First-principles data

compound; space group; theory; density [g cm⁻³]; nearest-neighbor distance averaged over all atoms [Å]; cell parameter a [Å]; b lattice parameter [Å]; unit-cell parameter c [Å]; mean bond length between the Lu site and its 6 nearest neighbours [Å]
Lu4Sb3Se; Pmm2, #25; r²SCAN; 8.647; 3.003; 4.234; 7.078; 7.331; 3.017